wurtzite InN (space group P63mc), (10-10) surface, 6.2 Å film by PET-OMat-S (machine-learned potential) -> specific surface energy 1.11 J m⁻²
Ag2CdSn (space group P21/m), (010) surface, 4.8 Å film by DFT (PBE) -> specific surface energy 0.48 J m⁻²
WVO4 (space group Cmmm), (010) surface, 3.4 Å film by DFT (PBE) -> specific surface energy 0.77 J m⁻²
ScNbO4 (space group I41/a), (001) surface, 5.3 Å film by MACE-MPA-0 (machine-learned potential) -> specific surface energy 0.48 J m⁻²
Al₂NP (100) (space group P-4m2, #115), 12.4 Å thin film by PBEsol+D3 (remark: doubtful: it includes the strain energy of another functional's geometry) -> specific surface energy 1.27 J m⁻²
B3NP2 (space group Imm2), (100) surface, 6.0 Å film by LAK (remark: doubtful: it includes the strain energy of another functional's geometry) -> specific surface energy 1.18 J m⁻²
BaPb (100) (space group Cmcm, #63), 10.6 Å thin film by DFT (PBEsol) -> specific surface energy 0.69 J m⁻²
B2 CoAl (110) (space group Pm-3m, #221), 4.0 Å thin film by WC (remark: doubtful: it includes the strain energy of another functional's geometry) -> specific surface energy 2.51 J m⁻²
Nowotny–Juza LiCdAs (110), 4.5 Å thin film by DFT (PBE) -> specific surface energy 0.43 J m⁻²
RuRhAl₂ (110) (space group P4/mmm, #123), 6.4 Å thin film by SevenNet-0 (machine-learned potential) -> specific surface energy 2.19 J m⁻²
Hg2Zn3S4Se (space group Imm2), (010) surface, 5.9 Å film by DFT-LDA -> specific surface energy 0.53 J m⁻²
ordered Si₀.₅Ge₀.₅O₂ (100) (space group Cmmm, #65), 12.3 Å thin film by DFT (PBEsol) (remark: doubtful: it includes the strain energy of another functional's geometry) -> specific surface energy 1.27 J m⁻²
InGaZnO4 (space group R3m), (11-20) surface, 4.9 Å film by vdW-DF-cx -> specific surface energy 1.44 J m⁻²
2H-AlP (11-20), 9.6 Å thin film by DFT (PBEsol) -> specific surface energy 0.91 J m⁻²
NbMoN2 (space group P63/mmc), (11-20) surface, 7.2 Å film by MACE-MPA-0 (machine-learned potential) -> specific surface energy 2.25 J m⁻²
PdNiSi2 (space group P21/m), (001) surface, 5.9 Å film by r2SCAN meta-GGA (remark: doubtful: it includes the strain energy of another functional's geometry) -> specific surface energy 1.78 J m⁻²